iron antimonide (FeSb2) (I4/mcm, tetragonal), point defect Co_Fe, site fraction 1/8
functional: PBEsol
length of lattice vector a: 6.276 Å
c-axis lattice parameter: 5.665 Å
mean dopant–neighbour distance over the 10 closest atoms: 2.748 Å
atomic volume change ΔΩ/Ω_0: -0.167 %

ordered Sc0.5Al0.5N (C2/m, monoclinic), neutral point defect V_N (next to 2 Al and 4 Sc), 24-atom host supercell
functional: r2SCAN
average outward movement of the atoms coordinating the defect site: 0.036 Å
max. displacement of host atoms: 0.117 Å

MnWO4 (P2/c), (001) surface, 5.0 Å film
functional: PBE
ionization energy: 5.8 eV

tungsten carbide (W2C) (Pbcn, orthorhombic), (001)-oriented surface, 10.4 Å thick layer
functional: PBE
density of states within about 0.2 eV of the Fermi energy: 0.620 states/eV per atom

Ti-W compound Ti2W3 (C2/m, monoclinic), (100)-oriented surface, 12.9 Å thick layer
functional: rev-vdW-DF2
WF: 4.6 eV

Nb2OSi (C2, monoclinic)
functional: PBE
density of states within about 0.4 eV of the Fermi energy: 0.437 states/eV per atom

ordered Sc0.6Al0.1In0.3N (Pm, monoclinic)
functional: PBEsol
density: 5.720 g/cm^3
⟨d_NN⟩: 2.209 Å
length of lattice vector a: 5.537 Å
lattice constant b: 3.196 Å
c-axis lattice parameter: 12.95 Å
interaxial angle β in the conventional cell: 98.05 degrees

MnPS3 (C2/m, monoclinic), neutral point defect V_Mn, 30-atom host supercell
functional: rev-vdW-DF2
total spin moment m_s of the cell: 3 μB
largest atomic spin magnetic moment: 4.157 μB

Zr2As3Se (P4mm, tetragonal), neutral point defect H_i, 24-atom host supercell
functional: PBEsol
density of states within about 0.4 eV of the Fermi energy: 0.251 states/eV per atom

2H-TaS2
functional: PBE+D3(BJ)
length of lattice vector a: 3.301 Å
c-axis lattice parameter: 12.04 Å
density: 7.166 g/cm^3
⟨d_NN⟩: 2.467 Å
mean interlayer distance: 6.019 Å
experiment: a = 3.315 Å (2H), density 6.86 g/cm³ (hexagonal)

TiSn4S10 (C2/m)
functional: PBE+D3(BJ)
m_e*: 1.42 m_e

iron cobalt boride (FeCoB) (Fmmm, orthorhombic)
functional: PW91
density of states within about 0.2 eV of the Fermi energy: 0.812 states/eV per atom
spin polarization near the Fermi level: -18.85 %
largest atomic spin magnetic moment: 1.774 μB